hexagonal HfOsGe (P-62m), r2SCAN lattice parameters and atomic positions | r²SCAN + SOC | mean Fermi velocity v_F: 5.30 ×10⁵ m/s
orthorhombic BaAu2In2 (Pnma), at the r2SCAN equilibrium geometry, lattice constants ordered b < a < c | LAK | mean Fermi velocity v_F: 5.18 ×10⁵ m/s
LuPt2B (P6222), r2SCAN structure | LAK | mean Fermi velocity v_F: 3.43 ×10⁵ m/s
orthorhombic rhodium diselenide (Pnma), r2SCAN-optimized geometry with lattice parameters b < c < a | r2SCAN (remark: it has a gap, or nearly one, in some functional, so may be no metal) | mean Fermi velocity v_F: 1.74 ×10⁵ m/s
tetragonal LiLaBi2 (P4/nmm), r2SCAN lattice parameters and atomic positions | PBEsol (remark: without dispersion, so weakly bound layers or chains may lie too far apart) | mean Fermi velocity v_F: 8.49 ×10⁵ m/s
orthorhombic NbIrSi (Pnma), at the r2SCAN equilibrium geometry, lattice constants ordered b < a < c | r²SCAN + SOC | mean Fermi velocity v_F: 3.01 ×10⁵ m/s
tetragonal SrHg2In2 (I4/mmm), r2SCAN lattice parameters and atomic positions | r²SCAN + SOC | mean Fermi velocity v_F: 9.12 ×10⁵ m/s
orthorhombic TaPt2 (Cmcm), crystal structure from r²SCAN, lattice constants ordered c < b < a | PBEsol | mean Fermi velocity v_F: 5.69 ×10⁵ m/s
tetragonal Ta3Ga2 (P4/mbm), r2SCAN lattice parameters and atomic positions | r²SCAN + SOC | mean Fermi velocity v_F: 5.46 ×10⁵ m/s
ZrReSi (P-62m), r2SCAN structure | r²SCAN + SOC | mean Fermi velocity v_F: 3.50 ×10⁵ m/s
orthorhombic YRhGe (Pnma), at the r2SCAN equilibrium geometry, lattice constants ordered b < a < c | LAK | mean Fermi velocity v_F: 4.24 ×10⁵ m/s
hexagonal titanium arsenide (P63/mmc), r2SCAN lattice parameters and atomic positions | r²SCAN + SOC | mean Fermi velocity v_F: 3.22 ×10⁵ m/s
orthorhombic TaNiP (Pnma), at the r2SCAN equilibrium geometry, lattice constants ordered b < a < c | PBEsol | mean Fermi velocity v_F: 4.32 ×10⁵ m/s
monoclinic Zr2Cu (C2/m), r2SCAN-optimized geometry with lattice parameters b < c < a | LAK | mean Fermi velocity v_F: 2.87 ×10⁵ m/s
monoclinic Pt5P2 (C2/c), r2SCAN-optimized geometry with lattice parameters b < c < a | HSE06 | mean Fermi velocity v_F: 5.62 ×10⁵ m/s
TiSb2 (I4/mcm), r2SCAN structure | r²SCAN + SOC | mean Fermi velocity v_F: 3.71 ×10⁵ m/s
monoclinic Y5Ir2 (C2/c), r2SCAN-optimized geometry with lattice parameters b < c < a | HSE06 | mean Fermi velocity v_F: 2.47 ×10⁵ m/s
orthorhombic ScNiGe (Pnma), at the r2SCAN equilibrium geometry, lattice constants ordered b < a < c | HSE06 | mean Fermi velocity v_F: 5.64 ×10⁵ m/s
cubic YPd2In (Fm-3m), r2SCAN lattice parameters and atomic positions | HSE06 (remark: the lattice has imaginary phonons at 295 K in one or more functionals) | mean Fermi velocity v_F: 8.55 ×10⁵ m/s
orthorhombic Pd2Zn (Pnma), at the r2SCAN equilibrium geometry, lattice constants ordered b < a < c | HSE06 | mean Fermi velocity v_F: 9.32 ×10⁵ m/s
TiCuGe (Pnma), r2SCAN structure, axes b < a < c | PBEsol | mean Fermi velocity v_F: 2.31 ×10⁵ m/s
tetragonal LaRh2Si2 (I4/mmm), r2SCAN lattice parameters and atomic positions | LAK | mean Fermi velocity v_F: 5.58 ×10⁵ m/s
tetragonal LaPdGa6 (P4/mmm), r2SCAN lattice parameters and atomic positions | HSE06 | mean Fermi velocity v_F: 9.30 ×10⁵ m/s
orthorhombic CaAu (Cmcm), after r2SCAN structural relaxation, unit cell with a < c < b | LAK | mean Fermi velocity v_F: 6.85 ×10⁵ m/s